Computed values

ωB97M-V//ωB97X-D3(BJ) gives the gas-phase dissociative electron attachment e⁻ + SiF2(OSiMe3) → SiF2 + OSiMe3⁻ (remark: not checked against measurements) a thermochemical threshold E$_{th}$(0 K) of 0.59 eV.

CCSD(T)//ωB97X-D3(BJ) predicts that the gas-phase ion-pair dissociation e⁻ + BOF$_{2}$ → BOF⁺ + F⁻ + e⁻ (remark: not checked against measurements) has a thermochemical threshold E$_{th}$(0 K) of 12.82 eV.

ωB97M-V//ωB97X-D3(BJ) predicts that the gas-phase ion-pair formation e⁻ + ZnCl(OPh) → ZnCl⁻ + OPh⁺ + e⁻ (remark: not checked against measurements) has a thermochemical threshold E$_{th}$(0 K) of 9.28 eV.

CCSD(T)//ωB97X-D3(BJ) predicts that the gas-phase DI channel e⁻ + CrO$_{2}$I$_{2}$ → 2e⁻ + CrOI$_{2}$⁺ + O (remark: not checked against measurements; some of this molecule's thresholds have a large triples correction; a ground state's spin is unsure) has a thermochemical threshold E$_{th}$(0 K) of 14.32 eV.

B2GP-PLYP-D3(BJ)//ωB97X-D3(BJ) predicts that the gas-phase dissociative electron attachment e⁻ + NiPr2 → NiPr + iPr⁻ (parent molecule: diisopropylaminyl radical) (remark: not checked against measurements) has a thermochemical threshold E$_{th}$(0 K) of 3.35 eV.

r2SCAN-D4//ωB97X-D3(BJ) gives the gas-phase dissociative ionization e⁻ + Nb(NtBu)F3 → Nb(NtBu)F2 + F⁺ + 2 e⁻ (remark: not checked against measurements) a thermochemical threshold E$_{th}$(0 K) of 23.77 eV.

ωB97M-V//ωB97X-D3(BJ) gives the gas-phase dissociative ionization e⁻ + SiMe(NEt2) → Si(NEt2) + CH3⁺ + 2 e⁻ (remark: not checked against measurements) a thermochemical threshold E$_{th}$(0 K) of 12.89 eV.

B2GP-PLYP-D3(BJ)//ωB97X-D3(BJ) gives dissociative electron ionisation of an isolated SnF$_{3}$ molecule giving neutral SnF$_{2}$, F⁺ and 2 outgoing electrons (remark: not checked against measurements) a thermochemical threshold E$_{th}$(0 K) of 19.85 eV.

B2GP-PLYP-D3(BJ)//ωB97X-D3(BJ) predicts that the gas-phase dissociative electron attachment e⁻ + MgCl(OSiMe3) → MgCl⁻ + OSiMe3 (remark: not checked against measurements) has a thermochemical threshold E$_{th}$(0 K) of 3.51 eV.

r2SCAN-D4//ωB97X-D3(BJ) predicts that the gas-phase DEA channel Rh(CO)(N$_{2}$) + e⁻ → Rh(N$_{2}$)⁻ + CO (remark: not checked against measurements) has a thermochemical threshold E$_{th}$(0 K) of 1.17 eV.

CCSD(T)//ωB97X-D3(BJ) gives the gas-phase ion-pair formation e⁻ + AlOF2 → AlF2⁺ + O⁻ + e⁻ (remark: not checked against measurements) a thermochemical threshold E$_{th}$(0 K) of 11.79 eV.

ωB97M-V//ωB97X-D3(BJ) predicts that the gas-phase DEA channel ScCl$_{3}$(AsH$_{3}$) + e⁻ → ScCl$_{3}$⁻ + AsH$_{3}$ (remark: not checked against measurements) has a thermochemical threshold E$_{th}$(0 K) of -1.16 eV.